Simulation summary

| compound | space group | theory | lowest direct E<sub>g</sub>^QP (G0W0 from r2SCAN) [eV] | ΔE<sub>g</sub> (direct minus fundamental, G0W0 from r²SCAN) [eV] |
|---|---|---|---|---|
| MgS<sub>2</sub>O<sub>7</sub> (magnesium disulfate) | P2<sub>1</sub> | G0W0 from r²SCAN | 10.10 | 0.00 |
| Cl<sub>4</sub>I<sub>2</sub>TeTl<sub>2</sub> | I4/m | G0W0 from r²SCAN | 3.49 | 0.38 |